Computed values

| crystal | symmetry | system | functional | isotropic part of the surface stress tensor (positive for tension) [N/m] |
|---|---|---|---|---|
| Fe2Mo Laves phase(10-10) slab | P63/mmc, hexagonal | outermost layer Mo2Fe, subsurface 2 Fe | r2SCAN | 1.6 |
| delta-Y2S3(10-2) slab | P21/m, monoclinic | outermost layer S, subsurface S and 2 S | r2SCAN | 1.8 |
| kotulskite (PdTe) | P63/mmc | (10-10) surface, ending in Te over 2 Pd | r2SCAN | 1.9 |
| Ca2LaAg2Al7 | R-3m | (10-11) surface, ending in half a plane of La over Al | r2SCAN | 1.1 |
| C9H9ClCuN5(011) slab | P-1, triclinic | outermost layer H, subsurface half a layer of H and C | r2SCAN+rVV10 | 0.1 |
| Mn6N(010) slab | C2/m, monoclinic | outermost layer half a layer of Mn2N, subsurface 2 Mn | r2SCAN | 1.1 |
| SiTe3(100) slab | Pnma, orthorhombic | outermost layer 2 Te, subsurface Te | r2SCAN+rVV10 | 0.3 |
| In2Te2S | Imm2 | (010) surface, ending in InTe over S | r2SCAN+rVV10 | 0.4 |
| fcc Al(111) slab | - | outermost layer Al, subsurface Al | r2SCAN | 1.4 |
| Rb3Sb2Br9(10-10) slab | P-3m1, trigonal | outermost layer half a layer of RbBr, subsurface 2 Br | r2SCAN+rVV10 | 0.0 |
| Sn5Zn2Hg3Cu10S20(001) slab | C2, monoclinic | outermost layer half a layer of Hg, subsurface S, Cu, S, Sn, S, Cu, S, Hg, S, Cu, S, Sn and S | r2SCAN | -0.1 |
| SbSe2(31-2) slab | C2/m, monoclinic | outermost layer Se, subsurface Se, Se and SbSe | r2SCAN+rVV10 | -0.2 |
| Pd2YbGe2(103) slab | I4/mmm, tetragonal | outermost layer Pd, subsurface Ge | r2SCAN | 1.2 |
| NiSi2(111) slab | Fm-3m, cubic | outermost layer Si, subsurface Ni | r2SCAN | 2.0 |
| tetragonal TiCaO3 perovskite(101) slab | - | outermost layer half a layer of CaO, subsurface O | r2SCAN | -0.9 |
| Sr2Ir | Fm-3m | (111) surface, ending in Sr over Ir | r2SCAN | 1.9 |
| ordered Ta0.2Nb0.8C(001) slab | Immm, orthorhombic | outermost layer half a layer of TaC, subsurface NbC | r2SCAN | 2.2 |
| RuCuF6(010) slab | P-1, triclinic | outermost layer F, subsurface 2 F | r2SCAN | 0.3 |
| YbCeS3(100) slab | Cmcm, orthorhombic | outermost layer YbCeS3, subsurface YbCeS3 | r2SCAN | 0.6 |
| Tl3PS4(011) slab | Pnma, orthorhombic | outermost layer S, subsurface S | r2SCAN+rVV10 | 0.5 |
| YPS(100) slab | Pnma, orthorhombic | outermost layer P, subsurface YS | r2SCAN | 0.9 |
| In3TeSe3 | R-3 | (11-23) surface, ending in 2 Se over Se | r2SCAN+rVV10 | 0.6 |
| AuCu3-type Pd3Y(110) slab | - | outermost layer half a layer of Pd, subsurface YPd | r2SCAN | 1.1 |
| MnV10(20-1) slab | C2/m, monoclinic | outermost layer V, subsurface V, V, V, V and Mn | r2SCAN | 1.9 |